gaseous Zn(dmp)2⁺, doublet, cation of: bis(3-dimethylaminopropyl)zinc / ωB97X-D3(BJ) / distance from the Zn centre to the nearest ligand C atom 1.974 angstrom / maximum centre-to-ligand Zn–C distance 2.430 angstrom / distance from the Zn centre to the nearest ligand N atom 2.060 angstrom / maximum centre-to-ligand Zn–N distance 2.143 angstrom / C–Zn–C interatomic angle 107 ° / smallest ∠(C–Zn–N) 85 °